First-principles data

Cs3H2Br (P-3m1, No. 164), Rb_{Cs} (next to 6 H), substitution level 1/12 | AM05 (remark: doubtful: it includes the strain energy of another functional's geometry) | substitution energy 0.10 eV
NiSi (Pmmn, No. 59), Mg_{Ni}, substitution level 1/16 | hybrid DFT (HSE06) (remark: doubtful: it includes the strain energy of another functional's geometry) | substitution energy 2.95 eV